DFT results

Task: estimate the r2SCAN shifted to the HSE06 gap result for Pr2S5Sn (space group Pbam).
Answer: refractive index along the a axis at 589 nm 3.23, RI at 589 nm (along b) 3.03 and refractive index along the c axis at 589 nm 3.05

Q: What does r2SCAN+U+rVV10 shifted to the HSE06 gap give for Rb3MnBr5 (space group I4/mcm)?
A: The refractive index perpendicular to the c axis at 589 nm is 1.74 and the refractive index along the c axis at 589 nm is 1.75.

Q: What does r2SCAN+rVV10 shifted to the HSE06 gap give for LaNa4Np3Se8 (space group R-3m)?
A: The refractive index perpendicular to the c axis at 589 nm is 3.24 and the refractive index along the c axis at 589 nm is 2.44.

Q: What does r2SCAN+rVV10 shifted to the HSE06 gap give for C4H6Cl2CuN2O2 (space group Pc)?
A: The RI at 589 nm (along b) is 1.71, the 589 nm index of refraction with vibration direction nearly normal to (001) is 1.84 and the refractive index n at 7° from [100] (λ = 589 nm) is 1.93.

Task: estimate the r2SCAN shifted to the HSE06 gap result for BaF7Ta (space group P21/c).
Answer: 589 nm index of refraction with vibration direction nearly normal to (001) 1.50, refractive index n at 7° from [100] (λ = 589 nm) 1.51 and RI at 589 nm (along b) 1.52

Q: What does r2SCAN+U shifted to the HSE06 gap give for CrGa2O8Sb (space group Cmmm)?
A: The refractive index along the a axis at 589 nm is 4.03, the RI at 589 nm (along b) is 2.84 and the refractive index along the c axis at 589 nm is 3.43.

Q: What does r2SCAN shifted to the HSE06 gap give for BNaO3Ra (space group C2/m)?
A: The index of refraction at 589 nm for light polarized 35° from the c-axis is 1.72, the RI at 589 nm (along b) is 1.75 and the refractive index n at 27° from [100] (λ = 589 nm) is 1.75.

Q: What does r2SCAN+rVV10 shifted to the HSE06 gap give for C13H10FNO4S (space group Pc)?
A: The index of refraction at 589 nm for light polarized 21° from the c-axis is 1.68, the RI at 589 nm (along b) is 1.83 and the refractive index n at 20° from [100] (λ = 589 nm) is 2.07.

Q: What does r2SCAN+rVV10 shifted to the HSE06 gap give for CeCuSe3Tl (space group Cmcm)?
A: The refractive index along the a axis at 589 nm is 3.96, the RI at 589 nm (along b) is 3.32 and the refractive index along the c axis at 589 nm is 4.18.

Q: What does r2SCAN+rVV10 shifted to the HSE06 gap give for Al2Br8Sr (space group P2/c)?
A: The refractive index n at 8° from [100] (λ = 589 nm) is 1.80, the 589 nm index of refraction with vibration direction nearly normal to (001) is 1.82 and the RI at 589 nm (along b) is 1.82.

Task: estimate the r2SCAN shifted to the HSE06 gap result for Fr2Nb2O7Ra (space group C2/m).
Answer: refractive index at 589 nm nearly normal to the bc plane 2.04, RI at 589 nm (along b) 2.11 and index of refraction at 589 nm for light polarized 9° from the c-axis 2.17

Q: What does r2SCAN+U shifted to the HSE06 gap give for InO6TaV (space group C2/c)?
A: The index of refraction at 589 nm for light polarized 15° from the c-axis is 2.15, the RI at 589 nm (along b) is 2.31 and the refractive index n at 16° from [100] (λ = 589 nm) is 2.38.

Task: estimate the r2SCAN+U shifted to the HSE06 gap result for Cl4Na2Ti (space group Pbam).
Answer: refractive index along the a axis at 589 nm 1.71, RI at 589 nm (along b) 1.71 and refractive index along the c axis at 589 nm 1.74

Q: What does r2SCAN shifted to the HSE06 gap give for Cs2Nb4O11 (space group Imma)?
A: The refractive index along the a axis at 589 nm is 2.16, the RI at 589 nm (along b) is 2.04 and the refractive index along the c axis at 589 nm is 2.10.

Task: estimate the r2SCAN shifted to the HSE06 gap result for FHoS (space group P4/nmm).
Answer: refractive index perpendicular to the c axis at 589 nm 2.50 and refractive index along the c axis at 589 nm 2.25

Task: estimate the r2SCAN shifted to the HSE06 gap result for As4Ba3Li4 (space group Immm).
Answer: refractive index along the a axis at 589 nm 3.06, RI at 589 nm (along b) 3.28 and refractive index along the c axis at 589 nm 3.15

Task: estimate the r2SCAN+rVV10 shifted to the HSE06 gap result for C15H13AgN8O3 (space group P-1).
Answer: refractive index at 589 nm for light polarized at 32° to b 1.71, index of refraction at 589 nm for light polarized 56° from the c-axis 1.79 and index of refraction at 589 nm for light polarized 35° from the c-axis 1.91

Task: estimate the r2SCAN shifted to the HSE06 gap result for columbite-type zinc metavanadate.
Answer: refractive index along the a axis at 589 nm 2.83, RI at 589 nm (along b) 2.56 and refractive index along the c axis at 589 nm 2.76

Task: estimate the r2SCAN+rVV10 shifted to the HSE06 gap result for AuCl5 (space group Cmcm).
Answer: refractive index along the a axis at 589 nm 2.60, RI at 589 nm (along b) 2.42 and refractive index along the c axis at 589 nm 2.32

Q: What does r2SCAN+U+rVV10 shifted to the HSE06 gap give for C3H9F6N3O2V2 (space group P2221)?
A: The refractive index along the a axis at 589 nm is 1.52, the RI at 589 nm (along b) is 1.61 and the refractive index along the c axis at 589 nm is 1.72.

Q: What does r2SCAN shifted to the HSE06 gap give for Ba2Li2O40P12Pb7 (space group P-1)?
A: The index of refraction at 589 nm for light polarized 37° from the c-axis is 1.80, the refractive index at 589 nm for light polarized at 38° to b is 1.81 and the refractive index n at 49° from [100] (λ = 589 nm) is 1.82.

Q: What does r2SCAN+U+rVV10 shifted to the HSE06 gap give for KHgNiCl6 (space group C2)?
A: The refractive index n at 13° from [100] (λ = 589 nm) is 1.69, the index of refraction at 589 nm for light polarized 16° from the c-axis is 1.90 and the RI at 589 nm (along b) is 2.30.

Task: estimate the r2SCAN shifted to the HSE06 gap result for CaMg2S3 (space group P-3m1).
Answer: refractive index perpendicular to the c axis at 589 nm 2.27 and refractive index along the c axis at 589 nm 2.28

Q: What does r2SCAN+rVV10 shifted to the HSE06 gap give for Li3PuSc2Te6 (space group C2/m)?
A: The 589 nm index of refraction with vibration direction nearly normal to (001) is 3.15, the refractive index at 589 nm for light polarized at 37° to b is 3.90 and the refractive index n at 38° from [100] (λ = 589 nm) is 3.95.